Computed values

[r2SCAN+U] CeTa3O9 (C2/m, #12): conduction-band density-of-states effective mass = 1.3 m0, conduction band effective density of states N_c at 300 K = 3.8e+19 per cm³, splitting between the lowest CB and the next like-spin CB = 0.27 eV, m_dh* = 32 m0, N_v at 300 K = 4.5e+21 per cm³, separation of the two highest valence bands in the VBM spin channel = 2.09 eV
[r2SCAN+U] MgW2O6 (Pmn21, #31): conduction-band density-of-states effective mass = 2.6 m0, conduction band effective density of states N_c at 300 K = 1e+20 per cm³, splitting between the lowest CB and the next like-spin CB = 0.41 eV, effective mass of a hole (m*_h) = 1.9 m0, m_dh* = 2.0 m0, N_v at 300 K = 7e+19 per cm³
[r2SCAN+rVV10] C24H30N4NiO2 (P-1, #2): conduction-band density-of-states effective mass = 12 m0, conduction band effective density of states N_c at 300 K = 1e+21 per cm³, energy distance from the lowest conduction band to the next = 0.40 eV, effective mass of a hole (m*_h) = 25 m0, m_dh* = 13 m0, N_v at 300 K = 1.2e+21 per cm³
[r2SCAN meta-GGA] CsLiTiF6 (Pbcn): conduction-band density-of-states effective mass = 42 m0, conduction band effective density of states N_c at 300 K = 6.7e+21 per cm³, energy distance from the lowest conduction band to the next = 0.00 eV, effective mass of a hole (m*_h) = 35 m0, m_dh* = 22 m0, N_v at 300 K = 2.7e+21 per cm³
[r2SCAN meta-GGA] MnInTiSe3 (P21/m, #11): conduction-band density-of-states effective mass = 3.2 m0, conduction band effective density of states N_c at 300 K = 1.5e+20 per cm³, splitting between the lowest CB and the next like-spin CB = 0.00 eV, effective mass of a hole (m*_h) = 1.4 m0, m_dh* = 2.6 m0, N_v at 300 K = 1.1e+20 per cm³
[r2SCAN+rVV10] C26H26BrN3O3 (P1, #1): conduction-band density-of-states effective mass = 15 m0, conduction band effective density of states N_c at 300 K = 1.4e+21 per cm³, energy distance from the lowest conduction band to the next = 1.55 eV, effective mass of a hole (m*_h) = 19 m0, m_dh* = 7.7 m0, N_v at 300 K = 5.3e+20 per cm³
[r2SCAN+rVV10] Cs3LaAc2S6 (C2/m): conduction-band density-of-states effective mass = 1.3 m0, conduction band effective density of states N_c at 300 K = 3.7e+19 per cm³, energy distance from the lowest conduction band to the next = 0.35 eV, effective mass of a hole (m*_h) = 1.9 m0, m_dh* = 6.5 m0, N_v at 300 K = 4.2e+20 per cm³
[r2SCAN meta-GGA] K4CdNp3O12 (Im-3m): conduction-band density-of-states effective mass = 5.2 m0, conduction band effective density of states N_c at 300 K = 3e+20 per cm³, splitting between the lowest CB and the next like-spin CB = 0.00 eV, m_dh* = 50 m0, N_v at 300 K = 8.9e+21 per cm³, separation of the two highest valence bands in the VBM spin channel = 0.00 eV
[r2SCAN meta-GGA] K2LiCoH6 (P-3m1, #164): conduction-band density-of-states effective mass = 2.4 m0, conduction band effective density of states N_c at 300 K = 9.5e+19 per cm³, energy distance from the lowest conduction band to the next = 0.46 eV, energy separation between the two highest valence bands = 0.00 eV
[r2SCAN+rVV10] RbK2BAs2 (C2/c, #15): conduction-band density-of-states effective mass = 0.55 m0, conduction band effective density of states N_c at 300 K = 1e+19 per cm³, energy distance from the lowest conduction band to the next = 0.62 eV, effective mass of a hole (m*_h) = 1.2 m0, m_dh* = 1.2 m0, N_v at 300 K = 3.4e+19 per cm³
[r2SCAN meta-GGA] Ca5V3O13 (P63/m, #176): conduction-band density-of-states effective mass = 9.5 m0, conduction band effective density of states N_c at 300 K = 7.3e+20 per cm³, splitting between the lowest CB and the next like-spin CB = 2.30 eV, effective mass of a hole (m*_h) = 10 m0, m_dh* = 13 m0, N_v at 300 K = 1.2e+21 per cm³
[r2SCAN+rVV10] Cm2SnI2 (P-3m1, #164): conduction-band density-of-states effective mass = 0.82 m0, conduction band effective density of states N_c at 300 K = 1.8e+19 per cm³, splitting between the lowest CB and the next like-spin CB = 0.00 eV, effective mass of a hole (m*_h) = 1.2 m0, m_dh* = 1.8 m0, N_v at 300 K = 6.1e+19 per cm³
[r2SCAN+rVV10] C6H4O2NI (P21, #4): conduction-band density-of-states effective mass = 6.6 m0, conduction band effective density of states N_c at 300 K = 4.2e+20 per cm³, energy distance from the lowest conduction band to the next = 0.00 eV, effective mass of a hole (m*_h) = 4.3 m0, m_dh* = 8.6 m0, N_v at 300 K = 6.3e+20 per cm³
[r2SCAN+rVV10] AlSO2Cl3 (P-1, #2): conduction-band density-of-states effective mass = 11 m0, conduction band effective density of states N_c at 300 K = 9.7e+20 per cm³, energy distance from the lowest conduction band to the next = 0.04 eV, effective mass of a hole (m*_h) = 6.4 m0, m_dh* = 7.6 m0, N_v at 300 K = 5.2e+20 per cm³
[r2SCAN meta-GGA] SrO2 (C2/c): conduction-band density-of-states effective mass = 2.3 m0, conduction band effective density of states N_c at 300 K = 8.7e+19 per cm³, energy distance from the lowest conduction band to the next = 1.18 eV, effective mass of a hole (m*_h) = 3.7 m0, m_dh* = 7.7 m0, N_v at 300 K = 5.4e+20 per cm³
[r2SCAN+U] CuNiF5 (P-1, #2): conduction-band density-of-states effective mass = 8.4 m0, conduction band effective density of states N_c at 300 K = 6.1e+20 per cm³, splitting between the lowest CB and the next like-spin CB = 0.12 eV, effective mass of a hole (m*_h) = 0.48 m0, m_dh* = 0.70 m0, N_v at 300 K = 1.5e+19 per cm³
[r2SCAN+U] BaLaCoTaO6 (Cm, #8): conduction-band density-of-states effective mass = 4.6 m0, conduction band effective density of states N_c at 300 K = 2.5e+20 per cm³, splitting between the lowest CB and the next like-spin CB = 0.57 eV, effective mass of a hole (m*_h) = 5.0 m0, m_dh* = 7.7 m0, N_v at 300 K = 5.3e+20 per cm³
[r2SCAN+rVV10] C8H14Cl2N10 (P-1): conduction-band density-of-states effective mass = 3.2 m0, conduction band effective density of states N_c at 300 K = 1.4e+20 per cm³, energy distance from the lowest conduction band to the next = 2.03 eV, effective mass of a hole (m*_h) = 3.2 m0, m_dh* = 5.0 m0, N_v at 300 K = 2.8e+20 per cm³
[r2SCAN+rVV10] Cu5(NH3)4(CN)6 (P21/c): conduction-band density-of-states effective mass = 16 m0, conduction band effective density of states N_c at 300 K = 1.7e+21 per cm³, splitting between the lowest CB and the next like-spin CB = 0.89 eV, effective mass of a hole (m*_h) = 3.2 m0, in-plane m_h* = 2.2 m0, m_dh* = 6.5 m0
[r2SCAN+rVV10] RbIn2PaBr8 (P2/m, #10): conduction-band density-of-states effective mass = 23 m0, conduction band effective density of states N_c at 300 K = 2.8e+21 per cm³, energy distance from the lowest conduction band to the next = 0.14 eV, effective mass of a hole (m*_h) = 3.4 m0, m_dh* = 5.9 m0, N_v at 300 K = 3.6e+20 per cm³
[r2SCAN meta-GGA] NaGaNpO5 (C2/c, #15): conduction-band density-of-states effective mass = 4.3 m0, conduction band effective density of states N_c at 300 K = 2.2e+20 per cm³, splitting between the lowest CB and the next like-spin CB = 0.00 eV, m_dh* = 47 m0, N_v at 300 K = 8e+21 per cm³, separation of the two highest valence bands in the VBM spin channel = 0.00 eV
[r2SCAN+U] ZnFeSiO4 (Cmcm): conduction-band density-of-states effective mass = 0.38 m0, conduction band effective density of states N_c at 300 K = 5.9e+18 per cm³, splitting between the lowest CB and the next like-spin CB = 1.61 eV, effective mass of a hole (m*_h) = 10 m0, m_dh* = 15 m0, N_v at 300 K = 1.5e+21 per cm³
[r2SCAN+rVV10] Fr2Ag2ZrSe4 (C222, #21): conduction-band density-of-states effective mass = 0.34 m0, conduction band effective density of states N_c at 300 K = 5.1e+18 per cm³, energy distance from the lowest conduction band to the next = 0.49 eV, effective mass of a hole (m*_h) = 0.97 m0, m_dh* = 2.4 m0, N_v at 300 K = 9.5e+19 per cm³
[r2SCAN+U] Fr3MnF6 (I4/mmm): conduction-band density-of-states effective mass = 5.5 m0, conduction band effective density of states N_c at 300 K = 3.3e+20 per cm³, splitting between the lowest CB and the next like-spin CB = 2.27 eV, absolute energy difference between the majority- and minority-spin conduction band edges = 2.02 eV, effective mass of a hole (m*_h) = 2.4 m0, m_dh* = 5.2 m0
[r2SCAN+rVV10] C15H10ClNO2 (P-1, #2): conduction-band density-of-states effective mass = 6.8 m0, conduction band effective density of states N_c at 300 K = 4.5e+20 per cm³, energy distance from the lowest conduction band to the next = 0.22 eV, effective mass of a hole (m*_h) = 6.8 m0, m_dh* = 5.4 m0, N_v at 300 K = 3.1e+20 per cm³
[r2SCAN+rVV10] Tl3PmY2S6 (C2/m, #12): conduction-band density-of-states effective mass = 3.6 m0, conduction band effective density of states N_c at 300 K = 1.7e+20 per cm³, energy distance from the lowest conduction band to the next = 0.00 eV, effective mass of a hole (m*_h) = 0.36 m0, m_dh* = 0.39 m0, N_v at 300 K = 6.2e+18 per cm³
[r2SCAN+rVV10] Cu2C3N3H5I2 (P-1, #2): conduction-band density-of-states effective mass = 12 m0, conduction band effective density of states N_c at 300 K = 1e+21 per cm³, energy distance from the lowest conduction band to the next = 0.06 eV, effective mass of a hole (m*_h) = 3.7 m0, m_dh* = 5.8 m0, N_v at 300 K = 3.5e+20 per cm³
[r2SCAN+rVV10] Ca4GeI4 (C2/m, #12): conduction-band density-of-states effective mass = 0.86 m0, conduction band effective density of states N_c at 300 K = 2e+19 per cm³, energy distance from the lowest conduction band to the next = 0.71 eV, effective mass of a hole (m*_h) = 0.87 m0, m_dh* = 2.2 m0, N_v at 300 K = 8e+19 per cm³
[r2SCAN+rVV10] K4Au2BiSb (Amm2, #38): conduction-band density-of-states effective mass = 0.44 m0, conduction band effective density of states N_c at 300 K = 7.3e+18 per cm³, energy distance from the lowest conduction band to the next = 0.34 eV, effective mass of a hole (m*_h) = 1.6 m0, m_dh* = 1.5 m0, N_v at 300 K = 4.7e+19 per cm³
[r2SCAN+rVV10] Cs4CdP2 (R-3m, #166): conduction-band density-of-states effective mass = 0.31 m0, conduction band effective density of states N_c at 300 K = 4.3e+18 per cm³, energy distance from the lowest conduction band to the next = 1.06 eV, effective mass of a hole (m*_h) = 1.6 m0, m_dh* = 3.0 m0, N_v at 300 K = 1.3e+20 per cm³
[r2SCAN meta-GGA] Cs3Er(PO4)2 (P-3m1, #164): conduction-band density-of-states effective mass = 0.52 m0, conduction band effective density of states N_c at 300 K = 9.4e+18 per cm³, energy distance from the lowest conduction band to the next = 0.51 eV, effective mass of a hole (m*_h) = 5.6 m0, m_dh* = 12 m0, N_v at 300 K = 1.1e+21 per cm³
[r2SCAN+rVV10] C3H8ClNO2 (P212121): conduction-band density-of-states effective mass = 15 m0, conduction band effective density of states N_c at 300 K = 1.4e+21 per cm³, energy distance from the lowest conduction band to the next = 0.00 eV, effective mass of a hole (m*_h) = 8.1 m0, m_dh* = 7.9 m0, N_v at 300 K = 5.6e+20 per cm³